Simulation summary

Ge(111) with every top Ge atom bearing a single H, etch step I(g) → I (on its neighbour Ge), with the surface's Ge-Ge (the named bond) parted, which frees GeI3 (the first reaction of I• near the Ge-Ge back bond of (*Ge)GeI3), surface unit cell of 1.25 nm² by HSE06-D3(BJ)//r²SCAN+rVV10 (remark: this method missed its lab check on barriers; a barrierless path may exist; a lower path may exist; another bond may react more easily; semilocal DFT tends to lower or remove radicals' barriers) → reaction barrier with respect to the adsorbed reactant 0.82 eV, reverse barrier 1.27 eV
α-cristobalite SiO2(101) with 4.9 OCH3 per nm², etch step (*O)3Si(OCH3) + H2O(g) → (*O)2Si(OCH3)(OH) + *OH (H2O breaking the Si-O back bond), 1.63 nm² cell by transition-state theory on r²SCAN+rVV10 (remark: this method missed its lab check on barriers) → log10(r/s⁻¹) for barrier crossing per vacant site from the gas at 1 Torr and 25 °C -18.8, log10(r/s⁻¹) for barrier crossing per vacant site from the gas at 1 Torr and 250 °C -10.0, log10(r/s⁻¹) for barrier crossing per vacant site from the gas at 1 Torr and 600 °C -5.2, log10 of the forward rate constant (s⁻¹) at 25 °C, starting from the adsorbed reactant -15.8, log10 of the forward rate constant (s⁻¹) at 250 °C, starting from the adsorbed reactant -4.0, log10 of the forward rate constant (s⁻¹) at 600 °C, starting from the adsorbed reactant 2.2
SiH3N(CH3)2* → SiH2N(CH3)2* + H* on Si-terminated C54-TiSi2(111) with preadsorbed CH3 at 8.8 nm⁻², 1.36 nm² surface supercell by harmonic transition-state theory on RPBE//rev-vdW-DF2 (remark: the barrier may be far too high, as the path may not begin at the reactant's lowest pose; the surface itself rearranges; the layer rearranges into a higher form than its reference, and a lower one may exist; may include a further rebuilding of the surface; may be too fast, as any rise to the separated fragments isn't counted) → log10 of the reactive sticking probability at 300 °C, assuming no blocking by the layer -25.4
Si0.5Ge0.5(100)-(2×1), with one Cl on each dimer atom, N atom (in H8NSi3; bonded to 3 Si) of reacted trisilylamine (split into ClH8NSi3 (with Cl from the slab, with no bond to the surface) and H (on Ge)), coverage 0.82 per nm² by r²SCAN ΔSCF on r²SCAN+rVV10 geometries (remark: its lab check passed, but had no case like this; one random arrangement of the alloy; other products may be lower) → N 1s binding energy (referenced to the vacuum level of the adsorbate-free surface, calibrated to one measured line) 403.24 eV
pristine Co(0001), surface Co atom (bonded to 9 Co, and to In of the adsorbate; level with the adsorbate-free surface's top heavy atom; one of 2 alike) beside the adsorbed product of the step InMe3 → InMe2* + Me*, at a coverage of 1.19/nm² by r²SCAN+rVV10 (remark: the product may have lower forms) → length of the shortest cobalt–cobalt bond 2.39 Å, longest Co–Co bond 2.49 Å, substrate–adsorbate bond distance d(Co–In) 2.64 Å
CNH2* dissociation to CNH* + H* at the (111) surface of platinum by RPBE//rev-vdW-DF2 → forward activation barrier from the adsorbed reactant 1.64 eV
a-Ga-Zn-O (cation ratio Ga:Zn = 1:5), Ga atom (bonded to 4 O at 1.83 to 1.89 Å), no defects, quench #3 by r²SCAN with semicore states (remark: such values missed their lab check; a learned potential made the glass) → gallium-71 quadrupolar coupling C_Q -13.7 MHz
interstitial H near the Ge(111)/GeO2 interface, 5.8 Å into the amorphous GeO2 from interface 1, bonded to 1 O at charge +1, bonded to 1 O at charge -1, Fermi level at the VBM of Ge, against H2 molecules by r2SCAN meta-GGA (remark: one site in one model; the H stays a proton, with its electrons on the stack's own atoms; not checked against measurements) → defect formation energy E_f for q = 0 1.06 eV
HfZrO4 (P21), Re on Hf's site, an ordered alloy by r2SCAN meta-GGA → Bader charge of the Re atom in charge state -5 0.48 e
Sn-substituted perovskite SrZrO3 (2 Sn on Zr sites per 8 formula units), one special quasirandom structure relaxed to zero stress, space group P21/m, pseudocubic a ≤ b ≤ c by r²SCAN+rVV10 (remark: this method missed its lab check) → soft phonon frequency for polarization along a 122 cm^-1, polar soft-mode frequency ω_SM along b 145 cm^-1, wavenumber of the soft transverse optical phonon polarised along c 145 cm^-1, relative weight of the soft mode in the phonon part of the permittivity (E ∥ a) 0.18, Δε_soft/ε_ion along b 0.10, soft-mode dielectric strength normalised to the sum over all polar phonons (E ∥ c) 0.16
S migration along the Σ5 (210)[001] symmetric tilt grain boundary in fcc Ir by r2SCAN meta-GGA (remark: this method missed its lab check) → activation energy for migration of the S–vacancy pair on Ir sites along [001] 1.70 eV, activation energy for migration of the S–vacancy pair on Ir sites along [1-20] 1.97 eV, sulfur interstitial or interstitialcy migration barrier in the [001] direction 1.20 eV, sulfur interstitial or interstitialcy migration barrier in the [1-20] direction 1.48 eV
short-circuited Mo(110)/Hf0.5Zr0.5O2(001)/Mo(110) capacitor with a polar Pca2_1 film, 8 cation planes thick, ordered alloy, bcc Mo strained to fit the film, abrupt single-domain model, polarization counted from cubic fluorite, with Mg in place of all the outermost cations and 1 O removed for each outermost cation at its top interface by PBEsol on r²SCAN+rVV10 geometries (remark: not checked against measurements; such voltages were far off in lab checks, mostly with the wrong sign) → internal bias voltage at zero displacement field (top minus bottom electron barrier height) 0.91 V